Calculated properties

According to r2SCAN on r2SCAN+rVV10 geometries, a surface N atom (bonded to H and Si, and to Sb of the adsorbate; accepting an H bond from N, donating an H bond to N; level with the adsorbate-free surface's top heavy atom) beside the adsorbed product of the step N-H* + SbCl3 → N-SbCl2* + HCl on β-Si3N4 (0001) facet functionalized with NH2 at 6.0/nm² and NH at 6.0/nm² (coverage 0.67 per nm²) (remark: the product may have lower forms) has a Bader charge of N (ground state) of -1.74 e.
At the r2SCAN level, the Ge-Zn pair (Ge_Al–Zn_Al) in AlN (charge 0, atom: N with 1 Ge at 1.83 Å, 2 Al at 1.88 to 1.89 Å and 1 Zn at 2.06 Å, 1.8 Å from the defect) shows a Bader charge of N (ground state) of -1.99 e and a change in the Bader charge of N (from the perfect crystal) of 0.42 e.
At the r2SCAN on r2SCAN+rVV10 geometries level, an N atom (in C4H13N2Si; bonded to 2 C and Si, and to Ga of the surface) of reacted SiH(NMe2)3 (split into C4H13N2Si (on Ga and N) and C2H6N (on Ga)) on clean GaN(10-10) (coverage 1.01 per nm²) (remark: other products may be lower) shows a Bader charge of N (ground state) of -1.44 e, a Bader charge of N (with the core hole, counting its charge) of -1.29 e and an adsorbate's gain of Bader electrons with the core hole (which overstates the charge transfer) of 0.24.
According to r2SCAN on r2SCAN+rVV10 geometries, a surface N atom (bonded to 3 H and Si; donating an H bond to Cl, donating an H bond to N; level with the adsorbate-free surface's top heavy atom) beside reacted HCl (split into Cl (with no bond to the surface) and H (on N)) on α-cristobalite SiO2(101) surface with 4.9 NH2 groups per nm² (coverage 0.61 per nm²) (remark: one of several forms of this termination; the surface is metastable, as it has a lower form; other products may be lower) has a Bader charge of N (ground state) of -1.53 e and a Bader charge of N (with the core hole, counting its charge) of -1.42 e.